DFT results

Q: What does SevenNet-l3i5 (machine-learned potential) give for Li6NO5I (F-43m)?
A: The shear modulus (Hill average) is 31.78 GPa, the Young's modulus (Hill average) is 79.44 GPa, the elastic constant C11 is 99.63 GPa, the elastic constant C12 is 29.51 GPa, the elastic constant C44 is 29.77 GPa and the Poisson's ratio (Hill average) is 0.250.

Q: What does PET-MAD-S 1.6 (machine-learned potential) give for LiScAuIn (No. 216)?
A: The shear modulus (Hill average) is 39.06 GPa, the Young's modulus (Hill average) is 101.4 GPa, the elastic constant C11 is 106.3 GPa, the elastic constant C12 is 72.36 GPa, the elastic constant C44 is 67.59 GPa and the Poisson's ratio (Hill average) is 0.298.

Q: What does PET-OMat-S (machine-learned potential) give for ordered SrMnSn$_{0.5}$Ge$_{0.5}$ (No. 74) (remark: not the ground state)?
A: The shear modulus (Hill average) is 21.30 GPa, the Young's modulus (Hill average) is 52.66 GPa, the highest zone-centre vibration of the computed cell is 184.1 cm⁻¹, the Poisson's ratio (Hill average) is 0.236, the longitudinal speed of sound in a polycrystal is 3.538 km/s and the transverse speed of sound in a polycrystal is 2.079 km/s.

Task: estimate the MACE-MPA-0 (machine-learned potential) result for Ti$_4$CuZn (No. 123).
Answer: shear modulus (Hill average) 46.92 GPa, Young's modulus (Hill average) 125.0 GPa, elastic constant C11 191.0 GPa, elastic constant C12 71.06 GPa, elastic constant C13 112.4 GPa and elastic constant C33 142.8 GPa

Task: estimate the MACE-MPA-0 (machine-learned potential) result for ordered K$_{1.5}$Na$_{0.5}$HOCl (No. 6).
Answer: shear modulus (Hill average) 7.37 GPa, Young's modulus (Hill average) 19.45 GPa, highest zone-centre vibration of the computed cell 3655 cm⁻¹, energy of mixing from K2HOCl and Na2HOCl in the P21/m structure 10.74 meV/atom, Poisson's ratio (Hill average) 0.320 and longitudinal speed of sound in a polycrystal 3.771 km/s

Q: What does MACE-MPA-0+D3(BJ) (machine-learned potential) give for Cu$_2$CdSiTeS$_3$ (No. 8)?
A: The shear modulus (Hill average) is 21.13 GPa, the Young's modulus (Hill average) is 57.50 GPa, the highest zone-centre vibration of the computed cell is 460.7 cm⁻¹, the energy of mixing from Cu2CdSiS4 and Cu2CdSiTe4 in the I-42m structure is 33.60 meV/atom, the Poisson's ratio (Hill average) is 0.361 and the longitudinal speed of sound in a polycrystal is 4.449 km/s.

Q: What does PET-MAD-S 1.6 (machine-learned potential) give for ordered K$_{0.5}$Rb$_{0.5}$GaF$_3$ (No. 1)?
A: The shear modulus (Hill average) is 10.78 GPa, the Young's modulus (Hill average) is 28.08 GPa, the highest zone-centre vibration of the computed cell is 584.2 cm⁻¹, the energy of mixing from RbGaF3 and KGaF3 in the P-1 structure is 1.991 meV/atom, the Poisson's ratio (Hill average) is 0.303 and the longitudinal speed of sound in a polycrystal is 3.322 km/s.

Task: estimate the PET-MAD-S 1.6 (machine-learned potential) result for AgZn2AlSe4 (I-42m).
Answer: shear modulus (Hill average) 22.79 GPa, Young's modulus (Hill average) 60.45 GPa, elastic constant C11 77.58 GPa, elastic constant C12 48.51 GPa, elastic constant C13 48.69 GPa and elastic constant C33 75.24 GPa

Task: estimate the PET-OMat-S (machine-learned potential) result for Ag$_3$Cu$_2$In (No. 187).
Answer: shear modulus (Hill average) 27.17 GPa, Young's modulus (Hill average) 73.71 GPa, elastic constant C11 113.7 GPa, elastic constant C12 72.65 GPa, elastic constant C13 64.68 GPa and elastic constant C33 139.5 GPa

Task: estimate the SevenNet-l3i5 (machine-learned potential) result for ZnSc$_2$O (No. 160).
Answer: shear modulus (Hill average) 58.26 GPa, Young's modulus (Hill average) 153.7 GPa, elastic constant C11 236.9 GPa, elastic constant C12 140.5 GPa, elastic constant C13 84.35 GPa and elastic constant C33 199.8 GPa

Task: estimate the PET-OMat-S (machine-learned potential) result for ordered PbS$_{0.25}$Se$_{0.5}$Te$_{0.25}$ (No. 65).
Answer: shear modulus (Hill average) 21.71 GPa, Young's modulus (Hill average) 56.05 GPa, Poisson's ratio (Hill average) 0.291, longitudinal speed of sound in a polycrystal 3.072 km/s, transverse speed of sound in a polycrystal 1.668 km/s and elastic Debye temperature 177.3 K

Q: What does PET-OMat-S (machine-learned potential) give for ZrNiCuAl (No. 186)?
A: The shear modulus (Hill average) is 60.76 GPa, the Young's modulus (Hill average) is 158.4 GPa, the elastic constant C11 is 220.2 GPa, the elastic constant C12 is 101.3 GPa, the elastic constant C13 is 85.57 GPa and the elastic constant C33 is 224.1 GPa.

Task: estimate the PET-MAD-S 1.6 (machine-learned potential) result for InGa$_5$Sb$_6$ (No. 115).
Answer: shear modulus (Hill average) 26.78 GPa, Young's modulus (Hill average) 67.49 GPa, elastic constant C11 87.58 GPa, elastic constant C12 17.63 GPa, elastic constant C13 35.00 GPa and elastic constant C33 71.83 GPa

Task: estimate the PET-MAD-S 1.6 (machine-learned potential) result for Ac$_2$NTeI (No. 12).
Answer: shear modulus (Hill average) 17.15 GPa, Young's modulus (Hill average) 43.05 GPa, highest zone-centre vibration of the computed cell 428.8 cm⁻¹, Poisson's ratio (Hill average) 0.255, longitudinal speed of sound in a polycrystal 2.734 km/s and transverse speed of sound in a polycrystal 1.567 km/s

Task: estimate the SevenNet-l3i5 (machine-learned potential) result for NaErO2 (I41/amd).
Answer: shear modulus (Hill average) 61.46 GPa, Young's modulus (Hill average) 153.9 GPa, elastic constant C11 229.3 GPa, elastic constant C12 80.40 GPa, elastic constant C13 64.96 GPa and elastic constant C33 113.6 GPa

Task: estimate the MACE-MPA-0 (machine-learned potential) result for Co$_2$Ge$_2$Si (No. 164).
Answer: shear modulus (Hill average) 65.00 GPa, Young's modulus (Hill average) 174.0 GPa, elastic constant C11 262.2 GPa, elastic constant C12 133.5 GPa, elastic constant C13 136.7 GPa and elastic constant C33 281.0 GPa